When AuBi (Cmcm) is calculated with DFT (r2SCAN), the electric field gradient Vzz at Au is 5.95 ×10²¹ V/m², the quadrupole asymmetry parameter for gold is 0.33, the magnitude of e²qQ/h at the Au site is 78.7 MHz and the highest NQR transition frequency for Au is 40.0 MHz. We ran r2SCAN+U+rVV10 on RbFe2AuI8 (C2/m, No. 12) and found that its electric field gradient Vzz at Au is -12.4 ×10²¹ V/m², its quadrupole asymmetry parameter for gold is 0.60, its magnitude of e²qQ/h at the Au site is 164 MHz and its highest NQR transition frequency for Au is 86.8 MHz.